With PBEsol on HSE06 geometries, we obtain for Li on Al's site next to a vacancy of N in wurtzite AlN [P63mc] (charge 0, spin 1/2, about Cs symmetry, nucleus: N with 4 Al at 1.84 to 1.93 Å, 3.14 Å from the atom with the most spin, mean of 2 alike) a ¹⁴N Fermi contact hyperfine constant of 4.68 MHz, an axial part b of the ¹⁴N hyperfine interaction (A∥ = a_iso + 2b) of 1.35 MHz, a ¹⁴N quadrupole coupling constant e²qQ/h of 0.39 MHz and a spin density integrated over the atom's Voronoi cell of 0.028 electrons.